Task: estimate the r2SCAN meta-GGA result for Mg2NiRh (P4/mmm).
Answer: Re(ε) at 633 nm -9.0 and imaginary part of the dielectric function at 633 nm 16

Task: estimate the r2SCAN meta-GGA result for Sc5Ni4Pt (P4/mmm).
Answer: Re(ε) at 633 nm -1.9 and imaginary part of the dielectric function at 633 nm 6.8

Task: estimate the r2SCAN meta-GGA result for Hf3Ru3SiP2 (P-62m).
Answer: Re(ε) at 633 nm 17 and imaginary part of the dielectric function at 633 nm 19

Q: What does r2SCAN meta-GGA give for TiAu (P4/mmm)?
A: The Re(ε) at 633 nm is -1.0 and the imaginary part of the dielectric function at 633 nm is 14.

Q: What does r2SCAN meta-GGA give for Al3Ni4Si (P4/mmm, no. 123)?
A: The Re(ε) at 633 nm is 3.5 and the imaginary part of the dielectric function at 633 nm is 9.8.

Q: What does r2SCAN meta-GGA give for Y5Ca3Se8 (R-3m, no. 166)?
A: The Re(ε) at 633 nm is -1.4 and the imaginary part of the dielectric function at 633 nm is 1.6.

Task: estimate the r2SCAN meta-GGA result for nickel(II) sulfide (P4_2/mnm, no. 136).
Answer: Re(ε) at 633 nm -13 and imaginary part of the dielectric function at 633 nm 14

Task: estimate the r2SCAN meta-GGA result for InAuCuMg (F-43m, no. 216).
Answer: Re(ε) at 633 nm -13 and imaginary part of the dielectric function at 633 nm 32